Calculated properties

formula; space group; system; functional; work function [eV]; experimental value
hexagonal C8Sn5Ta4Ti8; P-6m2, No. 187; (0001) slab; r2SCAN; 5.03; -
hexagonal Laves phase Co2Mg; -; (11-20) slab; r2SCAN; 3.96; -
hexagonal Mg3Sc2Sn3; P63/mcm, No. 193; (10-12) slab; r2SCAN; 4.02; -
Ni4GeAs; Pnma; (001) surface, no spin; r2SCAN; 4.86; -
hexagonal BeRu3; P63/mmc, No. 194; (10-11) slab; r2SCAN; 4.73; -
monoclinic Fe2Pd5; C2/c, No. 15; (221) slab; r2SCAN; 4.68; -
Mo2GeC; P63/mmc; (0001) surface; r2SCAN; 5.03; -
tetragonal Al2GaMn; I4/mmm, No. 139; (112) slab; r2SCAN; 4.26; -
orthorhombic Si16Ta7W; F222, No. 22; (013) slab; r2SCAN; 4.43; -
Sr3B2N4; Pm-3m; (110) surface; r²SCAN+rVV10; 2.70; -
orthorhombic IrOsY; Imma, No. 74; (103) slab; r2SCAN; 3.99; -
hexagonal tantalum monocarbide; P63/mmc, No. 194; (10-12) slab; r2SCAN; 3.78; TaC (Fm-3m): work function 3.93 eV (298 K)
trigonal Ni2Pt7; P-31m, No. 162; (0001) slab; r2SCAN; 5.27; -
hexagonal In2Pt3; P63/mmc, No. 194; (10-12) slab; r2SCAN; 4.85; -
triclinic Bi8Rh5; P-1, No. 2; (10-1) slab; r2SCAN; 3.95; -
Ba9Pd6O2; R-3; (0001) surface; r2SCAN; 2.03; -
tetragonal GaIr4Sc5; P4/m, No. 83; (211) slab; r2SCAN; 4.03; -
perovskite CuNdO3; Pnma, No. 62; (121) slab; r2SCAN; 5.94; -
tetragonal LaN2Ti; P4/nmm, No. 129; (101) slab; r2SCAN; 2.60; -
tetragonal AlFe2Mn; I4/mmm, No. 139; (112) slab; r2SCAN; 4.65; -
Pt2ZnAl; I4/mmm; (112) surface; r²SCAN+rVV10; 5.00; -
MgCoGa2; Pnma; (011) surface, no spin; r2SCAN; 3.80; -
hexagonal Pt2Ra; P6/mmm, No. 191; (10-12) slab; r²SCAN+rVV10; 2.96; -
Co3Ni2Ga; C2/m; (401) surface; r2SCAN; 4.85; -
O3-NaTiO2; R-3m; (10-14) surface; LDA; 2.07; -
orthorhombic CoPV; Pnma, No. 62; (210) slab; r2SCAN; 4.51; -
Ca2Rh3Si; R-3m; (01-12) surface; r2SCAN; 3.45; -
MoOsIrB; P-3m1; (0001) surface; r2SCAN; 5.39; -
Ta3Re2C; P4132; (100) surface; r2SCAN; 4.10; -
tetragonal Ga4Mg3Pt17; I4/mmm, No. 139; (001) slab; r2SCAN; 4.71; -
NiIrGe2; P21; (100) surface, no spin; r²SCAN+rVV10; 4.72; -
tetragonal CoFeN; P4mm, No. 99; (110) slab; r2SCAN; 4.21; -